Simulation summary

DFT (r2SCAN) gives Hf₂SiGe₃ (C2) a ⟨d_NN⟩ (Hf site, 10-fold coordination) of 2.865 angstrom.